We ran r2SCAN on geometries relaxed in each spin on gaseous Fe(C7H9O2)3 (C7H9O2 has SMILES CC(=O)C1=C([O-])CCC1) (from the P21/c crystal, 4 f.u. per primitive cell, hypothetical, assumed isostructural with the Al analogue) and found that its E[S = 1/2] − E[S = 5/2] is 19 kJ mol⁻¹ and its E[S = 3/2] − E[S = 5/2] is 59 kJ mol⁻¹.